Calculated properties

Calculations on an In atom (bonded to 5 O; 2.90 Å from the defect) at interstitial H (charge -1; as H on metal; nearest metals Ga at 1.6 Å, Ga at 2.1 Å, In at 2.9 Å, Ga at 3.0 Å and Ga at 3.0 Å) in amorphous indium gallium oxide with an atomic In:Ga ratio of 1:5 with r2SCAN meta-GGA (remark: not checked against measurements; a learned potential made the glass; usually not the lowest form at this charge; without the cell's charged background, about 0.2 eV higher per unit of positive charge; with the core hole its sign may differ) yield an initial-state chemical shift of the In 1s binding energy from its mean in the defect-free film of 0.54 eV and an initial-state chemical shift of the In 1s XPS binding energy from the same atom's defect-free value of -0.02 eV. With r2SCAN+rVV10 + harmonic transition-state theory on rescaled r2SCAN geometries and vibrations, we obtain for P migration by the interstitial mechanism in AuAl2 (Fm-3m) (at rest P takes a site of Au and pushes that atom out, under 1 bar each of PH3 and H2, as if the solution stayed dilute and no compound formed) (remark: not checked against measurements; the lowest interstitial has a host atom off its site, which may take a high barrier to reach; in the undisturbed crystal it would dissolve less, bind to vacancies more strongly and perhaps move faster; reaching this path from the most stable site may cost more) a log₁₀ of the permeability Φ (atoms m⁻¹ s⁻¹) at 100 °C of -11.3, a log₁₀ of the permeability Φ (atoms m⁻¹ s⁻¹) at 400 °C of 4.4 and a log₁₀ of the permeability Φ (atoms m⁻¹ s⁻¹) at 800 °C of 11.8.